First-principles data

Crystal	Symmetry	Theory	Result
Nb4AuC2As	P-6m2	r²SCAN	nearest-neighbour bond length d(Nb–C) 2.18 angstrom; nearest-neighbour bond length d(Nb–As) 2.65 angstrom; nearest-neighbour bond length d(Nb–Au) 2.89 angstrom
ScCuAgIn	F-43m	r²SCAN	nearest-neighbour bond length d(Ag–In) 2.84 angstrom; nearest-neighbour bond length d(Cu–In) 2.84 angstrom; nearest-neighbour bond length d(Sc–Cu) 2.84 angstrom